Computed values

When neutral antisite Si on the Co sublattice (6-fold site) in Zr₄Co₇Ge₃Si₃ in R3m, #160 (34 atoms per supercell, pure elements as reference) is calculated with DFT (PBEsol), the formation energy is 2.85 eV. We ran hybrid DFT (HSE06) on the (101) surface of Ga6Sn in P4/nbm (11.8 Å film) (remark: doubtful) and found that its DOS near EF (about ±0.2 eV) is 0.321 states/eV per atom. We ran rev-vdW-DF2 on ZrSnTe₁₀ in Amm2, #38 and found that its DOS near EF (about ±0.4 eV) is 0.433 states/eV per atom. When HfPd₂Cu in P4/mmm, #123 is calculated with DFT (r2SCAN), the atomic volume is 15.6 Å³ per atom. We ran sX-LDA on the Na₄InBr₅(100) surface in I4/m, #87 (d_slab = 4.8 Å) and found that its ionization potential is 5.06 eV. When a neutral N vacancy (site 2 of 8) in Zn3In2Ge3N8 in Pm (32-atom cell) is calculated with DFT (r2SCAN), the average outward relaxation of the first-neighbor shell around the defect is 0.030 Å and the maximum change in position of a host atom is 0.245 Å. When the (10-10) surface of ZnCN2 in R-3m (9.3 Å film) is calculated with DFT (PBEsol), the surface energy γ is 0.85 J m-2. When Zn substituting for Sn in CaIrGaSn in Cmc21 (1 in 8) is calculated with DFT (PBEsol), the DOS near EF (about ±0.4 eV) is 0.463 states/eV per atom.